First-principles data

[r2SCAN+rVV10] bare RuAl(110), Co atom (bonded to 3 C and N, and to 2 Al and Ru of the surface) of intact adsorbed Co(CO)3(NO), coverage 1.00 per nm² (remark: at best metastable, as a reacted form is lower): shortest bond length Co-C = 1.77 Å, longest bond length Co-C = 1.93 Å, bond length Co-N = 1.92 Å, shortest bond length Co-Al (to the surface) = 2.45 Å, longest bond length Co-Al (to the surface) = 2.51 Å, bond length Co-Ru (to the surface) = 2.57 Å